HSE06 gives neutral magnesium on the platinum site (next to 4 Mg and 8 Pt) in intermetallic MgPt₂ (space group I4₁/amd, tetragonal) (24 atoms/cell) an electronic DOS in a window of about ±0.4 eV centered on the Fermi energy of 0.307 states/eV per atom.
HSE06 gives a neutral Ge-on-Mn antisite in CaCoMnGe2 (space group I-4m2) (25-atom cell) an electronic DOS in a window of about ±0.4 eV centered on the Fermi energy of 0.246 states/eV per atom, a spin polarisation of the electronic states near the Fermi level of -3.43 %, a net spin magnetisation per cell of 24.85 μB and a highest spin moment of any atom of 3.939 μB.
PBEsol gives a substitutional rubidium impurity at the barium site in Ba₂Ir₃O₉ (barium iridium oxide) (space group I23, cubic) (site fraction 1/4) an electronic DOS in a window of about ±0.4 eV centered on the Fermi energy of 0.549 states/eV per atom.
rMS-RPBEl gives a neutral vacant aluminum site (next to 6 Al, 3 Co, 3 Ir and 2 Pt) in intermetallic Ir₂Co₂PtAl₅ (space group C2/m, monoclinic) (30 atoms/cell) an electronic DOS in a window of about ±0.4 eV centered on the Fermi energy of 0.358 states/eV per atom.